Q: What does DFT (PBEsol) give for the (100) surface of BaMg2AgSi (I4mm) (6.8 Å film)?
A: The WF is 3.46 eV.